Simulation summary

According to PET-MAD-S 1.6 (machine-learned potential), Mo3O12W [Cm, No. 8] (at 4 GPa) has a cell volume per atom of 13.7 Å3/atom.
At the PBEsol level, Cs2F5Mn [P4/mmm, No. 123] shows a heat of formation of -2.71 eV per atom.
At the PBEsol level, SrAu2 [Fd-3m] (on the lattice of SrPd2) shows a density of states N(E) averaged over approximately E_F ± 0.2 eV of 0.537 states/eV per atom, a direction-averaged ω_p of 4.372 eV and a ρ × λ (directional average) of 15.24 10⁻¹⁶ Ω m².
According to PET-MAD-S 1.6 (machine-learned potential), Ge3N8Si3 [R-3m, No. 166] has a softest optical mode frequency at q = 0 (negative if unstable) of 158.6 cm-1, a mean phonon thermal conductivity κ_ph at a temperature of 300 K of 46.47 W m-1 K-1, a phonon thermal conductivity perpendicular to the c-axis at room temperature of 43.30 W m-1 K-1, a κ_L along the c axis at room temperature of 52.81 W m-1 K-1 and a mean phonon thermal conductivity κ_ph at room temperature, excluding phonon-isotope scattering of 50.08 W m-1 K-1.
At the mBEEF level, Y2ZrInO [P4/mmm] shows a heat of formation of -1.43 eV per atom.
According to HSE06, Mg5ZnO6 [P4/mmm] has a theoretical energy gap of 4.70 eV.
According to PBEsol, Cr3IrPt2Zr6 [Cmmm, No. 65] (remark: doubtful: it relaxed to a cell whose proportions differ from the given one's by over 8%) has a cell volume per atom of 17.0 Å3/atom.
At the r²SCAN level, CdHg2STe2 [Cm, No. 8] shows a mass per unit volume of 6.932 g/cc, a mean NN distance of 2.653 Å, a lattice parameter a of 14.91 Å, a b-axis lattice constant of 4.503 Å, a lattice constant c of 6.302 Å and a ∠(a, c) of the conventional cell of 115.0 deg.
According to MS1, Al2GaInP4 [Cm, No. 8] (-1.5% biaxial strain in the (001) plane) has a cell volume per atom of 21.4 Å3/atom.
According to PBEsol, Al3Au6Nb2Ta [Cmmm, No. 65] (remark: without LO-TO splitting) has a maximum zone-center phonon frequency (no LO-TO splitting) of 274 cm-1.
According to r²SCAN, niobium monotelluride (NbTe) [P-6m2, No. 187] has a cell volume per atom of 21.7 Å3/atom.
According to PET-OMat-S (machine-learned potential), AsGeLi [R3m, No. 160] has a highest Γ-point phonon frequency of the simulation cell of 266.5 cm-1.
According to PET-OMAD-S (machine-learned potential), Ge5S4Se [R-3m, No. 166] has a heat of formation of -0.27 eV per atom.
At the r²SCAN level, NiTa2V3 [R-3m, No. 166] (remark: without LO-TO splitting) shows a maximum zone-center phonon frequency (no LO-TO splitting) of 365 cm-1.
According to r2SCAN-L, Ag4Au2NbS8Ta [P-4m2, No. 115] has a heat of formation of -0.50 eV per atom.
At the PBEsol level, PdTa2 [I4/mmm, No. 139] shows a cell volume per atom of 16.5 Å3/atom.